First-principles data

[r2SCAN] glassy InGaZnO₄, O atom (bonded to 1 In and 3 Zn; 3.15 Å from the defect) at an O vacancy (charge +2; the missing O was bonded to 3 In; nearest metals In at 2.1 Å, In at 2.2 Å, In at 2.2 Å, Zn at 3.0 Å and In at 3.2 Å) (remark: not checked against measurements; a learned potential made the glass; without the cell's charged background, about 0.2 eV higher per unit of positive charge; with the core hole its sign may differ): initial-state O 1s core-level shift (CLS) from the mean O binding energy in the defect-free film = 0.25 eV, initial-state ΔBE(O 1s) vs. the same atom without the defect = 0.05 eV
[r2SCAN] amorphous In-Ga-Zn-O (In:Ga:Zn = 5:1:3), O atom (neighbours Ga at 1.89 Å (which has 5 O), In at 2.11 Å (4 O), In at 2.42 Å (6 O), In at 2.61 Å (6 O); 2.82 Å from the defect) at an O vacancy holding one H (charge -1; as H on metal; the missing O was bonded to 2 In, 1 Ga and 1 Zn; nearest metals In at 1.8 Å, In at 1.9 Å, In at 2.7 Å, In at 3.3 Å and Ga at 3.6 Å) (remark: not checked against measurements; a learned potential made the glass; it may ionize in a larger cell; metals trap two of the electrons, and in HSE06 such forms are almost never as stable as charge +1; without the cell's charged background, about 0.2 eV higher per unit of positive charge; with the core hole its sign may differ): initial-state O 1s core-level shift (CLS) from the mean O binding energy in the defect-free film = -1.01 eV, initial-state ΔBE(O 1s) vs. the same atom without the defect = -1.18 eV
[r2SCAN] amorphous ternary oxide containing gallium and zinc in a mole ratio of 2 to 1, O atom (neighbours Ga at 1.80 Å (which has 4 O), Zn at 1.90 Å (3 O), Zn at 1.93 Å (4 O); 2.47 Å from the defect) at interstitial H (charge -1; as H on metal; nearest metals Zn at 1.6 Å, Zn at 1.7 Å, Zn at 2.4 Å, Zn at 2.8 Å and Ga at 3.5 Å) (remark: not checked against measurements; a learned potential made the glass; usually not the lowest form at this charge; includes a lasting rearrangement of the glass; without the cell's charged background, about 0.2 eV higher per unit of positive charge; with the core hole its sign may differ): initial-state O 1s core-level shift (CLS) from the mean O binding energy in the defect-free film = -0.38 eV, initial-state ΔBE(O 1s) vs. the same atom without the defect = -0.46 eV
[r2SCAN] amorphous In-Ga-Zn-O (In:Ga:Zn = 1:3:6), O atom (bonded to 1 Ga and 2 Zn; to 1 In and 3 Zn without the defect; 2.60 Å from the defect) at interstitial H (charge -1; as a hydroxyl; nearest metals Zn at 2.4 Å, Ga at 2.4 Å, Zn at 2.6 Å, Ga at 2.9 Å and Zn at 3.2 Å) (remark: not checked against measurements; a learned potential made the glass; it may ionize in a larger cell; metals trap two of the electrons, and in HSE06 such forms are almost never as stable as charge +1; without the cell's charged background, about 0.2 eV higher per unit of positive charge; with the core hole its sign may differ): initial-state O 1s core-level shift (CLS) from the mean O binding energy in the defect-free film = -0.99 eV, initial-state ΔBE(O 1s) vs. the same atom without the defect = -0.76 eV